DFT results

Formula, System, Functional, Ionization energy [eV]
hexagonal LaBr₃ (0001) surface, 20.0 Å film, DFT (LDA), 6.7